Computed values

According to DD-PBE0 on HSE06 geometries, S replacing O paired with S replacing O in monoclinic HfO<sub>2</sub> in No. 14 (charge -1, spin 1/2, on the O site with 3 Hf at a mean 2.08 Å and the O site with 3 Hf at a mean 2.08 Å, about C1 symmetry, nucleus: O with 4 Hf at 2.11 to 2.26 Å, 2.11 Å from the atom with the most spin) has an isotropic ¹⁷O HFCC of -4.83 MHz, a ¹⁷O dipolar hyperfine coupling T (A∥ = a<sub>iso</sub> + 2T) of -6.68 MHz, an eQV_zz/h at the ¹⁷O nucleus of 0.52 MHz and a ∫(ρ↑ − ρ↓) dV over the atom's Voronoi cell of 0.084 electrons.

At the G0W0@ωB97X-D3(BJ)//ωB97X-D3(BJ) level, gaseous CBr2 (name: dibromomethylene) (remark: not checked against measurements) shows a binding energy of the occupied level numbered 8 from the HOMO, degenerate sets counted once of 24.9 eV and a binding energy of the occupied level numbered 9 from the HOMO, degenerate sets counted once of 26.9 eV.

At the RPBE level, Ta diffusion along the coincidence interface of Cu(111) with Si-terminated 3C-SiC(111) (matched at 13:9 surface cells, rotated by 13.9°, SiC strained by -1.4% and -1.4%) (remark: the same calculation in r2SCAN missed its lab check; an idealized interface) shows an E<sub>m</sub> of the substitutional Ta–Cu vacancy pair along [-101] of 1.96 eV and an E<sub>m</sub> of the substitutional Ta–Cu vacancy pair along [1-21] of 1.96 eV.

At the PBEsol ΔSCF on r2SCAN+rVV10 geometries level, a C atom (in C8H23HfN4; bonded to 2 H and N, and to C of the surface) of reacted Hf(NMe2)4 (split into C8H23HfN4 (on C) and H (on C)) on bare diamond(100), with symmetric dimers (2×1) (coverage 0.99 per nm²) (remark: not checked against measurements; other products may be lower) shows a C 1s CLS referenced to C bonded to 3 H and N in free Hf(NMe2)4, average of 8 like atoms of 0.28 eV.

According to r²SCAN, I diffusing interstitially in OsAl in No. 221 (I on an Al site with the Al atom pushed out at rest, highest saddle for 3D diffusion, I coordinated by 3 Os and 6 Al, host Os displaced from lattice sites) has a net Bader charge of iodine of -0.63 e and an iodine atomic volume V from Bader partitioning of 19.2 Å³.

At the ωB97X-D3(BJ) level, the product complex of the gas-phase ligand exchange Mo((CH3)3CN)2Cl2 + AlH3 → MoH((CH3)3CN)2Cl + AlH2Cl (singlet state) shows a Mayer bond order (MBO) of the additional N–Al bond linking the reactants of 0.66 and a sum of Hirshfeld atomic charges Σq over the fragment from reactant 1 of 0.02 e.

At the r²SCAN level, Mn on Si's site in Si2N2O in Cmc21 (net spin 4 μB at charge -1 and 5 μB at charge -2) (remark: such barriers missed their lab check, and real ones can be far lower) shows a classical barrier for electron capture at charge state -1 (configuration-coordinate diagram) of 0.42 eV, a Marcus barrier for conduction-band electron capture by the -1 charge state of 0.38 eV and a Marcus barrier for valence-band hole capture by the -2 charge state of 1.60 eV.

At the r2SCAN+rVV10 level, the band of the symmetric Hf-O stretch of OH bonded to two Hf (mixed with the Hf-O stretch of O bonded to two Hf; one mode per cell) at the reacting site after the step Hf-O-H* + Hf(NMe2)4 → Hf-O-Hf(NMe2)3* + HNMe2 (earlier: HfCl4 binds at O-H and loses Cl as HCl, then H2O replaces the grafted group's Cl with OH, releasing HCl (three times)) on α-cristobalite SiO<sub>2</sub>(101) slab bearing 4.9 single silanols (≡Si-OH) per square nanometer of surface (cell area 1.6 nm²) (remark: not checked against measurements; the product may have lower forms; less sure, as it couples to atoms that were held) shows an IR intensity per cell with the field normal to the surface of 23 km/mol.

According to HSE06 on r2SCAN geometries, hexagonal InN (P63mc) with Se substituting for 6.25% of the N atoms (2.0×10²¹ cm⁻³) (periodically doped with neutral impurities, r2SCAN cell parameters from before doping, excluding SOC) (remark: not checked against measurements) has an E<sub>F</sub> − E<sub>CBM</sub> of 2.104 eV.

According to DD-PBE0, O_i in a-Ga-Zn-O (Ga:Zn = 1:1) (E<sub>F</sub> at the CBM, referenced to ½O<sub>2</sub>) (remark: a learned potential made the glass; not checked against measurements, and a related check on crystals missed) has a formation energy standard deviation among defect sites, charge 0 of 0.20 eV and a formation energy standard deviation among defect sites, charge -2 of 0.46 eV.

At the collision theory for hard spheres 5 Å across level, the isolated-molecule (gas-phase) reaction Sb(N(CH<sub>3</sub>)<sub>2</sub>)3 + HCOOH → Sb(N(CH<sub>3</sub>)<sub>2</sub>)2(HCOO) + HN(CH<sub>3</sub>)<sub>2</sub> (remark: not checked against measurements; no saddle was found, and the real rate may be far lower) shows an upper bound on log10(k<sub>∞</sub>/cm³ molecule⁻¹ s⁻¹) at 100 °C of -9.5, an upper bound on log10(k<sub>∞</sub>/cm³ molecule⁻¹ s⁻¹) at 200 °C of -9.4, an upper bound on log10(k<sub>∞</sub>/cm³ molecule⁻¹ s⁻¹) at 300 °C of -9.4 and an upper bound on log10(k<sub>∞</sub>/cm³ molecule⁻¹ s⁻¹) at 400 °C of -9.3.

According to ωB97X-D3(BJ), the transition state for the gas-phase ligand-exchange reaction CrO<sub>2</sub>Cl<sub>2</sub> + AlH(CH<sub>3</sub>)<sub>2</sub> → CrH(O)<sub>2</sub>Cl + Al(CH<sub>3</sub>)<sub>2</sub>Cl (reaction step 1 of 2 on the singlet potential energy surface) has an imaginary frequency ν‡ (absolute value) of 55 cm-1 and a sum of Hirshfeld atomic charges Σq over the fragment from reactant 1 of 0.16 e.

According to r2SCAN+rVV10, the band of the C-C stretch of CH bonded to two C and Pt (mixed with the bend of CH bonded to two C and Pt; the 2nd highest in wavenumber of 4 such; one mode per cell) at the reacting site after the step Pt(MeCp)Me3 → C9H15Pt* + H* (Pt(MeCp)Me3 dissociates at a C-H bond of the ring's methyl) on Ru(0001), with a quarter layer of O in hcp hollows (2×2) (cell area 1.0 nm²) (remark: such values missed their lab check in r2SCAN+rVV10; the product may have lower forms) has an ω<sub>harm</sub> of 1377 cm-1 and a harmonic band position after H → D exchange of 1321 cm-1.

According to ωB97M-V/SMD//B3LYP-D4 with 12 explicit outer waters, aqueous [Sc(NH2O)(H2O)5]²⁺ (pentagonal bipyramidal, singlet, ligand bound by 1 O on N and 1 amine N; ligand, in any protonation state: hydroxylamine) has a net intrinsic atomic orbital charge of the outer-sphere water molecules of 0.61 e.

At the r2SCAN+rVV10 level, O-deficient, Y-doped monoclinic HfO<sub>2</sub> (P21/c), 12.5% of cation sites holding Y and 3.12% of O sites empty for charge neutrality (polar-phase (001) in-plane lattice, ε<sub>∥</sub> = -2%, this phase in its lowest-energy epitaxial orientation, single quasirandom Hf<sub>28</sub>Y<sub>4</sub>O<sub>62</sub> supercell) shows an average Born effective charge of Y of 3.93 e, an average Born effective charge of Hf of 5.08 e and an average Born effective charge of O of -2.55 e.

At the rev-vdW-DF2 level, an ordered monolayer of the phosphonic acid C2H7O3P (R-PO(OH)2 → RPO3H* + ½ H2, R = ethyl) on clean Al(111) single-crystal surface (molecular coverage 4.84 nm⁻², 1 per periodic cell) shows a mean molecule–substrate bond count of 2 per molecule and a mean bond length between adsorbate O and surface Al of 1.96 Å.

At the transition-state theory on RPBE with PBEsol's prefactor level, one Fe adatom at the A step of Hf(0001), the step with a square microfacet (remark: the same calculation in r2SCAN+rVV10 missed its lab check on barriers; the program warned about an electronic state; functionals disagree on its spin; the slab's magnetism may be an artefact; only a scale, as the barrier is under 3 kT) shows a hop frequency per pathway on the terrace at 400 °C of 4.4e+11 s⁻¹.

According to r2SCAN+rVV10, the band of the antisymmetric Si-C stretch of CH3 bonded to Si (mixed with the rock of CH3 bonded to Si; one mode per cell) at the reacting site after the step SiMe3(NMe2) → SiMe3* + NMe2* on uncovered (111) face of gold (cell area 1.2 nm²) (remark: not checked against measurements; the real surface's full reconstruction is left out; the product may have lower forms) has an IR intensity per cell with the field normal to the surface of 0.0 km/mol.

According to HSE06 on r2SCAN+rVV10 geometries, monolayer AlInS<sub>2</sub>Se in the α-In<sub>2</sub>Se<sub>3</sub> structure (bottom to top: S-Al-Se-In-S) (relaxed from a polar start, tetrahedral metal below and octahedral metal above) (remark: not checked against measurements; another form is lower than the polar one) has a valence band edge position E<sub>V</sub> relative to E<sub>vac</sub> above the slab (at 0.12 of the path from Γ to M) of -7.113 eV and an E<sub>CBM</sub>(Γ) − E<sub>vac</sub> (top side) of -5.169 eV.

According to RPBE//rev-vdW-DF2, the bond-breaking step that turns adsorbed Hf(NH)I<sub>3</sub> into adsorbed Hf(NH)I<sub>2</sub> plus iodine adatom on Hf/N-terminated HfN(100) (remark: this method puts whole depositions too far uphill) has an energy of reaction with all species adsorbed separately of 0.24 eV.

At the r2SCAN+rVV10 level, Ca replacing As in α-As<sub>2</sub>Se<sub>3</sub> (4e Wyckoff site, 3 Se neighbours, mean distance 2.42 Å) shows a Q<sub>Bader</sub>(Ca), q = +3 of 1.53 e, a Q<sub>Bader</sub>(Ca), q = +1 of 1.50 e and a Q<sub>Bader</sub>(Ca), q = -1 of 1.49 e.

According to RPBE on r2SCAN geometries, dissolved Cr in RhAl in Pm-3m (rich limits set by the pure elements or spontaneous vacancies, ignoring other compounds) (remark: the same calculation in r2SCAN missed its lab check; this route is in doubt) has a Q (V_Rh mechanism, equilibrium, Rh-rich, from the most stable site) of 6.67 eV and a Q (V_Rh mechanism, equilibrium, Al-rich, from the most stable site) of 3.15 eV.

According to LAK on r2SCAN geometries, an O atom (bonded to 1 In and 2 Ga at 1.86 to 2.14 Å) in In-Ga-Zn oxide (amorphous, 1:2:1 metal atomic ratio) (no defects, quench #6) (remark: such values missed their lab check; a learned potential made the glass) has a ¹⁷O quadrupolar coupling constant C_Q of 5.04 MHz.

According to HSE, C replacing Si paired with C replacing Si in beta-Si<sub>3</sub>N<sub>4</sub> (lowest-energy structure taken separately for each charge) (remark: not checked against measurements) has a V<sub>rel</sub> (q = +1, E<sub>F</sub> = VBM) of -15.4 Å³ and a defect relaxation volume in charge state +1 at E<sub>F</sub> = E<sub>CBM</sub> of -13.2 Å³.

At the r²SCAN level, a Zn atom (neighbours O at 2.00, 2.02 and 2.08 Å; H at 1.67 Å; nearest metal Zn at 2.58 Å; 1.67 Å from the defect) at an O vacancy holding one H (charge -1; as H on metal; the missing O was bonded to 4 Zn; nearest metals Zn at 1.7 Å, Zn at 1.8 Å, Zn at 1.9 Å, Zn at 2.1 Å and Zn at 3.2 Å) in amorphous In-Zn mixed oxide with a molar In-to-Zn ratio of 1:5 (remark: not checked against measurements; a learned potential made the glass; it may ionize in a larger cell; metals trap two of the electrons, and in HSE06 such forms are almost never as stable as charge +1; without the cell's charged background, about 0.2 eV higher per unit of positive charge; with the core hole its sign may differ) shows an initial-state Zn 1s core-level shift (CLS) from the mean Zn binding energy in the defect-free film of 0.55 eV and an initial-state zinc 1s core-electron binding energy minus that of the same atom without the defect of 0.59 eV.

At the LC-ωPBE-D3(BJ)/SMD//B3LYP-D4 level, the aqueous cleavage of the Ti-N bond of Ti(OH)3-NHTi(OH)3 (a cluster model of the oxidised surface of a nitride of Ti) by oxalic acid (3 extra explicit H2O, [etchant] = 1 M, incoming ligand coordinates to the metal first) (remark: this method missed its lab check; the change with temperature is unreliable; the metal has fewer neighbors than in many solids, so may react far more easily than its film; the metal may hold too few waters; ωB97M-V's barriers on metals are below measured ones; forms with a further bridge, which can be much lower, were left out) shows a decadic logarithm of the Eyring–Polanyi rate per bond in s⁻¹ at 80 °C with etchant at 1 mol dm⁻³ of 7.9.

According to r2SCAN with half a core hole, an O atom (neighbours Ga at 1.85 Å (which has 4 O), Zn at 2.07 Å (5 O), Zn at 2.12 Å (5 O), In at 2.18 Å (6 O)) in InGaZnO<sub>4</sub> in the amorphous phase (undefected host, quenched structure no. 6, broadening width 1 eV, energies corrected to reproduce the experimental peak in ZnO) (remark: such values missed their lab check; a learned potential made the glass) has a X-ray absorption onset E<sub>onset</sub> at the O K edge (0.25 Mb criterion) of 532.66 eV, an O K-edge absorption centroid position in the 528–548 eV window of 538.79 eV, an O K-edge XAS peak position (1st of 3 peaks) of 535.8 eV, a position of the 2nd of 3 oxygen K-edge absorption peaks of 539.1 eV and a photon energy at the 3rd of 3 O K-edge absorption maxima of 543.3 eV.

According to r2SCAN on HSE06 geometries, Mn replacing Ga paired with Li replacing Ga in hexagonal GaN (charge -2, spin 2, about Cs symmetry, nucleus: Mn with 4 N at 1.85 to 2.04 Å, part of the defect and with the most spin) (remark: transition-metal guests' couplings missed their lab check; the orbital term is left out, and may be large) has a ⁵⁵Mn Fermi contact parameter of -78.3 MHz and an axial hyperfine constant b(⁵⁵Mn) (A∥ = A<sub>iso</sub> + 2b) of -20.0 MHz.

According to LAK on r2SCAN geometries, an In atom (bonded to 6 O; 3.89 Å from the defect) at an O vacancy (charge 0; the missing O was bonded to 1 In and 3 Zn; nearest metals Zn at 1.5 Å, In at 1.9 Å, Zn at 2.3 Å, Zn at 2.5 Å and Zn at 3.7 Å) in In-Ga-Zn oxide (amorphous, 2:1:2 metal atomic ratio) (remark: such values missed their lab check, which had only other elements; a learned potential made the glass; the sign means little, as η is near 1) has a ¹¹⁵In quadrupolar coupling constant C_Q of 129 MHz.

At the r²SCAN level, the nearest metal to an H on metal at interstitial H (charge -1) in In-Ga-Zn oxide (amorphous, 2:1:1 metal atomic ratio) (remark: such values missed their lab check; a learned potential made the glass; some sites include a lasting rearrangement of the glass; most sites probably have a lower form) shows a largest absolute ⁷¹Ga NQCC (C_Q) across 8 sites where that atom is Ga of 28.9 MHz and a 1σ spread of the ⁷¹Ga NQCC (C_Q, absolute value) across 8 Ga-occupied sites of 9.5 MHz.

According to PW6B95-D3(BJ)//ωB97X-D3(BJ), the gas-phase proton-transfer reaction AlH(CH<sub>3</sub>)Cl + HCl → AlHCl<sub>2</sub> + CH<sub>4</sub> has a Δ<sub>r</sub>H(298 K) of -156.1 kJ mol⁻¹.

According to B3LYP-D4/C-PCM, the wet-etch intermediate for breaking the Hf-N bond of HfF<sub>3</sub>-NH<sub>2</sub> (cluster model for the oxidised surface of Hf nitride) with aqueous HF (3 further explicit waters, etchant at 1 mol/L, a path on which the metal first binds the new group; at this point: with the bond whole and a new group other than water on the metal) has a Hf-N bond distance (bond to the leaving group) of 2.368 Å, a Hf-O bond length (entering group) of 2.222 Å and a ∠(new ligand–central atom–leaving group) of 85 deg.